DFT results

Hf$_{7}$MgSrO$_{16}$ (P1) by PBE0 => atomic volume 12 Å^3/atom
HfSi$_{2}$ (P6$_{4}$22) by r²SCAN => total magnetic moment per atom 0.0 μB per atom
RuNiCe$_{2}$ (P2$_{1}$/c), (11$\bar{1}$) face, spin polarization neglected by r²SCAN => work function φ 2.7 eV
Mo$_{2}$Nb$_{3}$Ta$_{2}$ (R$\bar{3}$m) by r²SCAN => atomic volume 17 Å^3/atom
Ni47Ge16As (I4/mmm) by r²SCAN => total magnetic moment per atom 0.0 μB per atom
DyTlS$_{2}$ (R$\bar{3}$m) by r2SCAN+rVV10 => bulk modulus K 53 GPa
FeAlTiO5 (C2/m) by r2SCAN+U => enthalpy of formation -2.8 eV atom⁻¹
ScPd4Cd3 (I4/mmm) by r²SCAN => ρ 9.88 g/cm^3, energy above the convex hull of competing phases -7 meV atom⁻¹, cohesive energy of the solid 3.57 eV atom⁻¹, DOS at the Fermi level 0.28 per eV per atom
Mg7NiO8 (P4/mmm) by r²SCAN => total magnetic moment per atom 0.0 μB per atom
As$_{8}$Te$_{3}$ (R$\bar{3}$m) by HSE06 => calculated E$_{g}$ 0.0 eV
GaMgAgSe$_{3}$ (C222) by HSE06 => calculated E$_{g}$ 1.6 eV
NiScB$_{2}$ (Pnma), (013) face, spin polarization neglected by r²SCAN => work function φ 4.1 eV
NaCu7Ga8O16 (P1) by r²SCAN => atomic volume 12 Å^3/atom
post-perovskite MgGeO$_{3}$ by an optimally tuned hybrid (PBE-based) => tuned fraction of short-range exact exchange 27.2 %, quadratic spread of the Wannier function used to tune the functional 0.85 Å²
spinel Cr$_{2}$FeS$_{4}$, (100) face by RPBE => RPBE adsorption energy of H 0.06 eV, OH adsorption energy (RPBE) 0.38 eV, E$_{ads}$(H) − E$_{ads}$(OH) (RPBE) -0.31 eV
FeB-type LaSi (Pnma) by r²SCAN => total magnetic moment per atom 0.0 μB per atom
Ga$_{9}$Sr$_{19}$N$_{9}$ (C2/m) by r2SCAN+rVV10 => atomic volume 25 Å^3/atom
Tm$_{2}$GeTe (R$\bar{3}$m) by HSE06 (remark: 4f levels left out) => calculated E$_{g}$ 0.0 eV
SrB2O4 (Pbcn) by an estimate of Ce³⁺'s light (r2SCAN+U ΔSCF and a learned potential's force constants) => estimated Stokes shift for trivalent cerium 0.08 eV, estimated PL linewidth of each Ce(III) doublet component at T = 300 K 122 meV
ScCoTe (F$\bar{4}$3m) by r2SCAN+rVV10 => ρ 7.12 g/cm^3, energy above the convex hull of competing phases 141 meV atom⁻¹, cohesive energy of the solid 4.67 eV atom⁻¹
ordered ZnTe$_{0.2}$S$_{0.8}$ (R3m) by r2SCAN+rVV10 => enthalpy of formation -0.8 eV atom⁻¹
Mn$_{2}$VB$_{4}$ (Immm) by r²SCAN => ρ 5.94 g/cm^3, energy above the convex hull of competing phases -13 meV atom⁻¹, cohesive energy of the solid 5.76 eV atom⁻¹, DOS at the Fermi level 0.25 per eV per atom
CuGePS (R3m) by r²SCAN => G-modulus 46 GPa, modulus of elasticity 118 GPa
WZnN$_{2}$ (P6$_{3}$/mmc) by HSE06 => calculated E$_{g}$ 1.0 eV